DFT results

- Ce2AgAuGe2 (P3m1, trigonal), 1/1 superlattice: PBEsol ρ_calc 9.381 g cm⁻³, mean nearest-neighbour distance 2.757 Å, unit cell dimension a 4.459 Å, lattice parameter c 7.507 Å, average distance d_avg from Ag to the 3 nearest atoms 2.589 Å, average distance d_avg from Au to the 3 nearest atoms 2.597 Å
- Fe2PtPdSiGe (P4mm), 2 + 2 superlattice: PET-OMat-S (machine-learned potential) E_form -0.35 eV atom⁻¹
- FePt4Pd3 (I4/mmm, tetragonal): PBEsol+SOC DOS within ~0.4 eV of EF 1.117 states/eV per atom, highest spin magnetic moment among all atomic sites 3.163 Bohr magnetons, max. abs. orbital moment on a single atom 0.069 Bohr magnetons
- NbPd (P4/nmm): HSE12+SOC theoretical Eg 0.00 eV
- TlSnBi (P3m1, trigonal): r2SCAN E_form 0.14 eV atom⁻¹
- Mg2C3 (C2/m): M11-L onset energy of strong light absorption (abs. coeff. 10/μm) 3.249 eV, reflectance (589 nm) 23.64 %, index of refraction at 589 nm 2.893, extinction coefficient at 589 nm 0.000, index of refraction at 193 nm 1.319, extinction coefficient at 193 nm 1.140
- Hf3Zr3PtPd (R3, rhombohedral), 1/1 superlattice: HSE06 volume per atom 20.0 Å³/atom
- Sc2NiPd (P4/mmm, tetragonal), 2/2 superlattice: PBEsol volume per atom 16.4 Å³/atom